Computed values

ScCuGe (space group #189) by DFT (r2SCAN) → root-mean-square displacement of Sc along one axis at 298 K 0.075 Å, root-mean-square displacement of Cu along one axis at 298 K 0.088 Å, root-mean-square displacement of Ge along one axis at 298 K 0.072 Å
CaMn2PN (space group Cmcm) by DFT (r2SCAN) → mean Ca on-site force constant 98 N/m, mean Mn on-site force constant 185 N/m, mean P on-site force constant 153 N/m, mean N on-site force constant 197 N/m